DD-PBE0 on HSE06 geometries gives vanadium at the In position in cubic In2O3 (charge +1, spin 1/2, on the In site with 6 O at a mean 2.19 Å, about C2 symmetry, nucleus: In with 6 O at 2.17 to 2.27 Å, 3.78 Å from the atom with the most spin, mean of 2 alike) a quadrupole coupling eQVzz/h of ¹¹⁵In of 161 MHz and a net spin on the atom (in its Voronoi cell) of 0.001 electrons.

DD-PBE0 on HSE06 geometries predicts that W on In's site next to a vacancy of In in InGaZnO4 in P2/m (Ga and Zn ordered in rows, charge -1, spin 1/2, on the In site with 6 O at a mean 2.19 Å and the In site with 6 O at a mean 2.19 Å, about C1 symmetry, nucleus: In with 6 O at 2.15 to 2.25 Å, 3.35 Å from the atom with the most spin) (remark: sensitive to the k-mesh) has a quadrupole coupling eQVzz/h of ¹¹⁵In of 153 MHz and a net spin on the atom (in its Voronoi cell) of 0.015 electrons.

DD-PBE0 on HSE06 geometries gives a defect pair of In at the Hf position and F at the O position (In_{Hf}–F_{O}) in monoclinic HfO2 in P2_1/c (charge +1, spin 1/2, on the O site with 3 Hf at a mean 2.08 Å, about C1 symmetry, nucleus: In with 6 O at 2.09 to 2.31 Å and 1 F at 2.38 Å, part of the defect, 2.2 Å from the atom with the most spin) a quadrupole coupling eQVzz/h of ¹¹⁵In of 115 MHz and a net spin on the atom (in its Voronoi cell) of -0.004 electrons.

HSE06 predicts that a defect pair of In at the Sn position and In at the Sn position (In_{Sn}–In_{Sn}) in cassiterite (SnO2) (charge 0, spin 1, about Cs symmetry, nucleus: In with 6 O at 2.07 to 2.30 Å, part of the defect, 2.25 Å from the atom with the most spin) has a quadrupole coupling eQVzz/h of ¹¹⁵In of 214 MHz, a field-gradient asymmetry η of 0.14, a net spin on the atom (in its Voronoi cell) of -0.009 electrons, a net s spin on the atom (in its PAW sphere) of -0.005 electrons, a net p spin on the atom (in its PAW sphere) of -0.008 electrons and a net d spin on the atom (in its PAW sphere) of -0.002 electrons.

HSE06 gives In at the Zr position (In_{Zr}) in monoclinic ZrO2 (charge +1, spin 1, about C1 symmetry, nucleus: In with 6 O at 2.08 to 2.34 Å, part of the defect, 2.21 Å from the atom with the most spin) (remark: a lower, rearranged state exists) a quadrupole coupling eQVzz/h of ¹¹⁵In of 131 MHz, a field-gradient asymmetry η of 0.87, a net spin on the atom (in its Voronoi cell) of -0.003 electrons, a net s spin on the atom (in its PAW sphere) of -0.008 electrons, a net p spin on the atom (in its PAW sphere) of -0.008 electrons and a net d spin on the atom (in its PAW sphere) of 0.006 electrons.